DFT results

1. Ca5Sb3F [I4/mcm]: r²SCAN+rVV10 electrons per atom (filled shells, Sb 5s) 1.8, band centre from the valence band top (filled shells, Sb 5s) -8.88 eV, electrons per atom (filled shells, Sb 5p) 4.9, band centre from the valence band top (filled shells, Sb 5p) -2.01 eV, electrons per atom (filled shells, F 2p) 5.8, band centre from the valence band top (filled shells, F 2p) -7.95 eV
2. BaCu2GeSeS3 [P1]: r²SCAN electrons per atom (filled shells, Ba 5p) 6.0, band centre from the valence band top (filled shells, Ba 5p) -13.45 eV, electrons per atom (filled shells, Cu 3d) 9.8, band centre from the valence band top (filled shells, Cu 3d) -2.08 eV, electrons per atom (filled shells, Ge 4s) 1.2, band centre from the valence band top (filled shells, Ge 4s) -10.87 eV
3. Ba3ScP3 [P21/c]: r²SCAN+rVV10 shifted to the HSE06 gap refractive index at long wavelengths 2.67, electronic permittivity 7.12, refractive index at 589 nm 3.46, birefringence at long wavelengths 0.094, birefringence at 589 nm 0.547, onset of direct absorption at 1 per μm 2.07 eV
4. ordered Y2Sn0.5Ge0.5N [P-6m2]: r²SCAN field gradient Vzz (Sn) -35.0 ×10²¹ V/m², field gradient's asymmetry (Sn) 0.00, field gradient Vzz (Ge) -23.7 ×10²¹ V/m², field gradient's asymmetry (Ge) 0.00, quadrupole coupling size (Ge) 113 MHz, highest NQR line (Ge) 18.8 MHz
5. CaFe3N3 [P21/m]: r²SCAN net moment 0.00 μB/atom
6. Ta4CuP [P4/mcc]: r²SCAN permittivity at 633 nm (ε1) 8.4, permittivity at 633 nm (ε2) 27
7. La2Pt3ZnSi4 [P-4m2]: r²SCAN mean Bader basin volume (La) 20.3 Å³, mean Bader basin volume (Pt) 24.1 Å³, mean Bader basin volume (Zn) 14.3 Å³, mean Bader basin volume (Si) 14.0 Å³
8. BiCoPtO6 [P-31c]: r²SCAN+U nearest neighbours (Co–O) 1.89 Å, nearest neighbours (Pt–O) 1.97 Å, nearest neighbours (Bi–O) 2.21 Å